First-principles data

gas-phase dissociative ionization e⁻ + GaCl(NMe2) → Ga(NMe2) + Cl⁺ + 2 e⁻ by B2GP-PLYP-D3(BJ)//ωB97X-D3(BJ) (remark: not checked against measurements) -> reaction threshold energy from thermochemistry at 0 K 15.35 eV
the gas-phase dissociative electron attachment e⁻ + IrMeF3 → IrMeF2⁻ + F by CCSD(T)//ωB97X-D3(BJ) (remark: not checked against measurements; a ground state's spin is unsure) -> reaction threshold energy from thermochemistry at 0 K 0.39 eV
the gas-phase dissociative electron attachment e⁻ + GeHCl2 → GeHCl⁻ + Cl by CCSD(T)//ωB97X-D3(BJ) (remark: not checked against measurements) -> reaction threshold energy from thermochemistry at 0 K 1.24 eV
the gas-phase dissociative ionization e⁻ + SnMe(NMe2) → Sn(NMe2) + CH3⁺ + 2 e⁻ by ωB97M-V//ωB97X-D3(BJ) (remark: not checked against measurements) -> reaction threshold energy from thermochemistry at 0 K 12.20 eV
ionizing collision of an electron with a free MoO2(OH)2 molecule producing MoO(OH)2 + O⁺ + 2e by B2GP-PLYP-D3(BJ)//ωB97X-D3(BJ) (remark: not checked against measurements; a ground state's spin is unsure) -> reaction threshold energy from thermochemistry at 0 K 20.46 eV
reaction NbF4(g) + e⁻ → NbF3⁻(g) + F(g) by PBE0-D3(BJ)//ωB97X-D3(BJ) (remark: not checked against measurements; a ground state's spin is unsure) -> reaction threshold energy from thermochemistry at 0 K 4.68 eV
the gas-phase dissociative electron attachment e⁻ + Ta(O)H2 → TaH2 + O⁻ by r2SCAN-D4//ωB97X-D3(BJ) (remark: not checked against measurements; a ground state's spin is unsure) -> reaction threshold energy from thermochemistry at 0 K 7.11 eV
gas-phase dissociative ionization e⁻ + Ge(O)Me → GeO + CH3⁺ + 2 e⁻ by B2GP-PLYP-D3(BJ)//ωB97X-D3(BJ) (remark: not checked against measurements) -> reaction threshold energy from thermochemistry at 0 K 10.18 eV
gas-phase ion-pair formation e⁻ + TaCl5(thf) → TaCl4(thf)⁺ + Cl⁻ + e⁻, thf: tetrahydrofuran by ωB97M-V//ωB97X-D3(BJ) (remark: not checked against measurements) -> reaction threshold energy from thermochemistry at 0 K 6.56 eV
H⁺ + SiH2N + 2e⁻ channel in electron ionization of gaseous SiH2=NH, parent molecule: silanimine by CCSD(T)//ωB97X-D3(BJ) (remark: not checked against measurements) -> reaction threshold energy from thermochemistry at 0 K 18.22 eV
WF2⁺ + OH + 2e⁻ channel in electron ionization of gas-phase WF2(OH) by ωB97M-V//ωB97X-D3(BJ) (remark: not checked against measurements; a ground state's spin is unsure) -> reaction threshold energy from thermochemistry at 0 K 12.92 eV
the gas-phase dissociative electron attachment e⁻ + HfMeF3 → HfMeF2⁻ + F by PBE0-D3(BJ)//ωB97X-D3(BJ) (remark: not checked against measurements) -> reaction threshold energy from thermochemistry at 0 K 6.14 eV
dissociation of an isolated SiCl2(CO) molecule into SiCl(CO) and Cl⁻ upon capture of a free electron by PBE0-D3(BJ)//ωB97X-D3(BJ) (remark: not checked against measurements) -> reaction threshold energy from thermochemistry at 0 K 0.05 eV
dissociation of an isolated IrO2Br2 molecule into IrOBr2 and O⁻ upon capture of a free electron by CCSD(T)//ωB97X-D3(BJ) (remark: not checked against measurements; some of this molecule's thresholds have a large triples correction) -> reaction threshold energy from thermochemistry at 0 K 1.90 eV
reaction Pt(CO)2(NH3)(g) + e⁻ → Pt(CO)2(g) + NH3⁺(g) + 2e⁻ by PBE0-D3(BJ)//ωB97X-D3(BJ) (remark: not checked against measurements) -> reaction threshold energy from thermochemistry at 0 K 10.53 eV
gas-phase dissociative electron attachment e⁻ + W(NtBu)(NMe2) → W(NtBu)⁻ + NMe2 by B2GP-PLYP-D3(BJ)//ωB97X-D3(BJ) (remark: not checked against measurements; a ground state's spin is unsure) -> reaction threshold energy from thermochemistry at 0 K 3.06 eV
gas-phase dissociative electron attachment e⁻ + Sn(vinyl) → Sn⁻ + C2H3 by B2GP-PLYP-D3(BJ)//ωB97X-D3(BJ) (remark: not checked against measurements) -> reaction threshold energy from thermochemistry at 0 K 1.57 eV
the gas-phase dissociative ionization e⁻ + Rh(N2) → Rh⁺ + N2 + 2 e⁻ by r2SCAN-D4//ωB97X-D3(BJ) (remark: not checked against measurements; an atom's spin-orbit lowering may be too small) -> reaction threshold energy from thermochemistry at 0 K 8.73 eV
polar dissociation of an isolated Ru(CO)3(N2) molecule to Ru(CO)2(N2)⁻ and CO⁺ by electron impact by r2SCAN-D4//ωB97X-D3(BJ) (remark: not checked against measurements) -> reaction threshold energy from thermochemistry at 0 K 13.93 eV
gas-phase dissociative ionization e⁻ + SiH(NMe2)3 → SiH(NMe2)2 + NMe2⁺ + 2 e⁻ by PBE0-D3(BJ)//ωB97X-D3(BJ) (remark: not checked against measurements; a ground state's spin is unsure; the ion is taken intact, though it has a lower isomer) -> reaction threshold energy from thermochemistry at 0 K 12.59 eV
gas-phase dissociative ionization e⁻ + IrCp(chd) → IrCp⁺ + chd + 2 e⁻, chd: 1,3-cyclohexadiene by B2GP-PLYP-D3(BJ)//ωB97X-D3(BJ) (remark: not checked against measurements) -> reaction threshold energy from thermochemistry at 0 K 11.55 eV
gas-phase dissociative electron attachment e⁻ + Ir(acac)(cod) → Ir(cod)⁻ + acac, acac: acetylacetonato, cod: 1,5-cyclooctadiene by PBE0-D3(BJ)//ωB97X-D3(BJ) (remark: not checked against measurements) -> reaction threshold energy from thermochemistry at 0 K 4.63 eV
gas-phase dissociative ionization e⁻ + Ru(CO)4(NMe3) → Ru(CO)4 + NMe3⁺ + 2 e⁻ by r2SCAN-D4//ωB97X-D3(BJ) (remark: not checked against measurements) -> reaction threshold energy from thermochemistry at 0 K 8.57 eV
gas-phase dissociative electron attachment e⁻ + PhSH → Ph⁻ + SH, parent molecule: benzenethiol by PBE0-D3(BJ)//ωB97X-D3(BJ) (remark: not checked against measurements) -> reaction threshold energy from thermochemistry at 0 K 2.77 eV
reaction SiCl(NH3)(g) + e⁻ → SiCl(g) + NH3⁺(g) + 2e⁻ by ωB97M-V//ωB97X-D3(BJ) (remark: not checked against measurements) -> reaction threshold energy from thermochemistry at 0 K 10.95 eV
dissociative electron attachment to gas-phase Cr(PF3) giving PF3⁻ and Cr by CCSD(T)//ωB97X-D3(BJ) (remark: not checked against measurements) -> reaction threshold energy from thermochemistry at 0 K 0.48 eV
gas-phase dissociative electron attachment e⁻ + Sn(nBu)Cl2 → SnCl2⁻ + nBu by ωB97M-V//ωB97X-D3(BJ) (remark: not checked against measurements) -> reaction threshold energy from thermochemistry at 0 K -0.68 eV
gas-phase dissociative electron attachment e⁻ + InMe2F → InMe2 + F⁻ by PBE0-D3(BJ)//ωB97X-D3(BJ) (remark: not checked against measurements) -> reaction threshold energy from thermochemistry at 0 K 1.84 eV
gas-phase ion-pair formation e⁻ + GaMe2(NHtBu) → GaMe(NHtBu)⁺ + CH3⁻ + e⁻ by ωB97M-V//ωB97X-D3(BJ) (remark: not checked against measurements) -> reaction threshold energy from thermochemistry at 0 K 9.02 eV
gas-phase dissociative electron attachment e⁻ + PCl2(OSiMe3) → PCl2⁻ + OSiMe3 by ωB97M-V//ωB97X-D3(BJ) (remark: not checked against measurements) -> reaction threshold energy from thermochemistry at 0 K 2.84 eV
gas-phase ion-pair formation e⁻ + BMe(OMe)2 → B(OMe)2⁺ + CH3⁻ + e⁻ by r2SCAN-D4//ωB97X-D3(BJ) (remark: not checked against measurements) -> reaction threshold energy from thermochemistry at 0 K 10.49 eV
reaction InBr3(g) + e⁻ → InBr2⁻(g) + Br(g) by CCSD(T)//ωB97X-D3(BJ) (remark: not checked against measurements) -> reaction threshold energy from thermochemistry at 0 K -0.22 eV